According to rev-vdW-DF2//r2SCAN+rVV10, the reaction O-H* + HfCp(NMe2)3 → O-Hf(C5H5)(NMe2)2* + HNMe2 (first ligand exchange) on hydroxylated hexagonal La2O3(0001), with 10.0 OH per nm² (periodic cell with a 1.20 nm² cross section) (remark: not checked against measurements) has an overall reaction energy ΔE (isolated reactants → isolated products) of -1.46 eV, a reaction energy from separated reactants to separated products at the most favorable site found of -1.70 eV, a pre-desorption reaction energy E_rxn (vs. separated reactants) of -1.66 eV and an energy required to desorb the gaseous product of 0.20 eV.